Simulation summary

- CoSi2Y4 (I4/mmm): r²SCAN density 4.76 g/cm³, energy above competing phases 314 meV/atom, cohesive energy 4.68 eV/atom, states at Fermi level 0.44 per eV per atom
- Rb3Au3Bi2 (R-3m): r²SCANh theoretical least direct gap 1.82 eV, theoretical band gap with spin-orbit coupling 1.44 eV, density 7.59 g/cm³, energy above competing phases -23 meV/atom
- K2Mn2O3 (P2_1/c): r²SCAN+U theoretical least direct gap 1.87 eV
- Cu2GeO5Pd (P6_3/mmc): r²SCAN volume 11.0 Å³/atom